Simulation summary

[r2SCAN meta-GGA] GeNbO₄ [I4₁/amd]: bulk modulus = 204 GPa
[r2SCAN meta-GGA] HoLiSe₂ [R-3m]: bulk modulus = 45 GPa
[r2SCAN+U] CoCu₂O₄ [Fd-3m]: bulk modulus = 185 GPa
[r2SCAN+rVV10] Zn₃MgS₄ [P-43m]: bulk modulus = 75 GPa
[r2SCAN+rVV10] SnRhS [P2₁/c]: bulk modulus = 131 GPa
[r2SCAN meta-GGA] samarium sesquitelluride [Pnma]: bulk modulus = 54 GPa
[r2SCAN meta-GGA] Pt₅Ba₈ [Amm2]: bulk modulus = 31 GPa
[r2SCAN meta-GGA] GaTmO₃ [P6₃cm]: bulk modulus = 186 GPa
[r2SCAN meta-GGA] Zr10Sn3Sb3 [P-62m]: bulk modulus = 108 GPa
[r2SCAN meta-GGA] Ga₃Hf₂Sc [Amm2]: bulk modulus = 115 GPa
[r2SCAN meta-GGA] PtY₂Se [P6₃/mmc]: bulk modulus = 82 GPa
[r2SCAN meta-GGA] Fe4Co8Ga3Ge [R-3m]: bulk modulus = 207 GPa
[r2SCAN+U] Ni4TiGeO8 [F-43m]: bulk modulus = 201 GPa
[r2SCAN meta-GGA] Nb₂LaO₆ [C2/m]: bulk modulus = 134 GPa
[r2SCAN+rVV10] Ga₂BaSiSe₆ [P1]: bulk modulus = 35 GPa
[r2SCAN+U+rVV10] O1-NiO2 [P-3m1]: bulk modulus = 85 GPa
[r2SCAN+rVV10] SnPbS₂ [P2₁/m]: bulk modulus = 35 GPa
[r2SCAN meta-GGA] CdBeSi₂Sb₄ [I-4]: bulk modulus = 56 GPa
[r2SCAN meta-GGA] Al₄Co₅Ge [P4/mmm]: bulk modulus = 183 GPa
[r2SCAN meta-GGA] SnTb₂S₅ [Pbam]: bulk modulus = 85 GPa
[r2SCAN meta-GGA] AuLa [Pnma]: bulk modulus = 72 GPa
[r2SCAN meta-GGA] inverse perovskite InTm₃N: bulk modulus = 102 GPa
[r2SCAN meta-GGA] BiZr₂Sc [P4₂/mmc]: bulk modulus = 88 GPa
[r2SCAN+rVV10] GdZnGa3 [Pm-3m]: bulk modulus = 77 GPa